According to PBEsol ΔSCF on r2SCAN geometries, the Si self-interstitial in 4H-SiC (4H polytype, charge +4, atom: C with 5 Si at 1.83 to 2.02 Å, 1.8 Å from the defect) (remark: such values missed their lab check) has a carbon 1s core-electron binding energy minus its value at the same site in the defect-free lattice of 2.86 eV and a C 1s binding energy minus its site-averaged value in the defect-free lattice of 2.84 eV.
At the DFT-r2SCAN level, an O atom (bonded to 2 In and 2 Zn; 2.82 Å from the defect) at interstitial H (charge -1; as H on metal; nearest metals Zn at 1.7 Å, Zn at 1.7 Å, Zn at 1.8 Å, In at 2.9 Å and Zn at 3.3 Å) in a-In–Ga–Zn–O with cation ratio In:Ga:Zn = 5:1:6 (remark: not checked against measurements; a learned potential made the glass; usually not the lowest form at this charge; includes a lasting rearrangement of the glass; without the cell's charged background, about 0.2 eV higher per unit of positive charge; with the core hole its sign may differ) shows an initial-state ΔBE(O 1s) vs. the O mean in the defect-free film of -0.20 eV and a defect-induced initial-state shift in the O 1s binding energy of the same atom of -0.11 eV.
At the HSE06 on r2SCAN+rVV10 geometries level, wurtzite Al0.83Sc0.17N with Ga on 33.3% of the cation sites (stress-free, one quasi-random Al24Ga16Sc8N48 cell, lowest unconstrained path found for polarization reversal in 48 formula units) (remark: not checked against measurements) shows an energy barrier for polarization reversal of 88.4 meV per formula unit.
At the rev-vdW-DF2 level, a supported Ir_3 cluster on 1L SnS2 (1T polytype) (most stable structure found, including reactions with the surface) (remark: the same calculation in r2SCAN+rVV10 missed its lab check; it reacts with the surface, and a lower structure may well be missing) shows a binding energy per atom relative to isolated adatoms (positive = bound) of 0.77 eV, an E_f/atom, referenced to the bulk metal of 0.77 eV and a cluster binding energy per atom with respect to atoms in vacuum (> 0 if bound) of 6.94 eV.